Simulation summary

Compound, Symmetry, Case, Theory, Remark, Defect formation energy relative to the lowest-energy Ti site at the Al-rich limit where a native defect becomes spontaneous [eV], Defect formation energy relative to the lowest-energy Ti site at the Zr-rich limit where a native defect becomes spontaneous [eV], "Formation energy relative to the most stable Ti site, at the midpoint of the chemical potential range [eV]"
Al3Zr, I4/mmm, "Ti_{Zr}, D023 structure", DFT-PBEsol, not checked against measurements, 0.00, 0.69, 0.00